Computed values

2H-WS2 [P63/mmc], interstitial K by hybrid DFT (HSE06) -> transition level above valence band (+1/0) 1.51 eV, transition level below conduction band (+1/0) 0.08 eV
monoclinic magnesium tetraphosphide (MgP4) [P2_1/c, #14], P-site C, Wyckoff position 4e at (0.25, 0.21, 0.75) by r2SCAN with HSE06 band edges -> transition level above valence band (0/-1) 0.04 eV, transition level below conduction band (0/-1) 1.16 eV
wurtzite GaN [P63mc], Be on Ga's site next to F on N's site by DFT (r2SCAN) -> transition level above valence band (+1/-1) 2.47 eV
orthorhombic As6Ca5Sn2 [Pbam, #55], Sn-site Sb by r2SCAN+rVV10 with HSE06 band edges -> transition level above valence band (+1/0) 0.50 eV, transition level below conduction band (+1/0) 0.30 eV, transition level above valence band (0/-1) 0.73 eV, transition level below conduction band (0/-1) 0.07 eV
tetragonal Ba4Sb4Ti [P4_2/nmc, #137], Ba-site K by r2SCAN+rVV10 with HSE06 band edges -> transition level above valence band (0/-1) 0.12 eV, transition level below conduction band (0/-1) 0.97 eV
tetragonal ordered KMgAs0.5P0.5 [P4mm, #99], Mg-site Al by r2SCAN+rVV10 with HSE06 band edges -> transition level above valence band (+1/0) 2.24 eV, transition level below conduction band (+1/0) 0.03 eV
indium monoantimonide-I, In-site Sn by r2SCAN+rVV10 with HSE06 band edges (remark: further charges may be stable) -> transition level above valence band (+1/0) 0.36 eV, transition level below conduction band (+1/0) 0.00 eV
MgSnN2 [I-42d], Co on Sn's site by hybrid DFT (HSE06) -> transition level above valence band (+1/0) 0.65 eV, transition level below conduction band (+1/0) 1.53 eV, transition level above valence band (0/-1) 1.30 eV, transition level below conduction band (0/-1) 0.88 eV
monoclinic Al2GaN3 [Cm, #8], N-site C, 2a (0.85, 0, 0.82) by hybrid DFT (HSE06) -> transition level above valence band (+3/+1) 0.09 eV, transition level below conduction band (+3/+1) 4.59 eV, transition level above valence band (+1/0) 0.60 eV, transition level below conduction band (+1/0) 4.08 eV, transition level above valence band (0/-1) 1.44 eV, transition level below conduction band (0/-1) 3.25 eV
orthorhombic strontium yttrate (SrY2O4) [Cmcm, #63], native Sr interstitial by hybrid DFT (HSE06) (remark: further charges may be stable) -> transition level above valence band (+2/+1) 4.58 eV, transition level below conduction band (+2/+1) 0.12 eV, transition level above valence band (+1/0) 4.67 eV, transition level below conduction band (+1/0) 0.03 eV
Ag2In2SeS3 [C2], Sr on Ag's site by r2SCAN+rVV10 with HSE06 band edges -> transition level above valence band (+1/0) 1.33 eV, transition level below conduction band (+1/0) 0.02 eV
LaInGeS4 [P21], Sn on In's site by hybrid DFT (HSE06) -> transition level above valence band (+1/-1) 1.44 eV, transition level below conduction band (+1/-1) 0.73 eV